Computed values

When the complex formed by a La substitutional on Al and a C substitutional on O in α-Al2O3 in No. 167 (charge 0, atom: Al with 4 O at 1.76 to 2.19 Å and 1 C at 1.91 Å, 1.9 Å from the defect) is calculated with r2SCAN meta-GGA, the ground-state partial charge on aluminum from Bader analysis is 2.46 e and the Δq_Bader(Al) relative to the pristine bulk is -0.05 e.

We ran r²SCAN on r²SCAN+rVV10 geometries on a surface Al atom (bonded to 3 N, and to N of the adsorbate; 0.1 Å above the adsorbate-free surface's top heavy atom; one of 2 alike) beside intact adsorbed Hf(NEtMe)4 on bare AlN(10-10) (coverage 0.59 per nm²) (remark: partly dissociated, with a bond stretched by over 18%; at best metastable, as a reacted form is lower) and found that its Bader effective charge of aluminum in the ground state is 2.39 e, its Bader charge of Al with the core hole (hole charge included) is 2.67 e and its full span of initial-state Al 2p3/2 XPS shifts within the set of like atoms (highest − lowest) is 0.19 eV.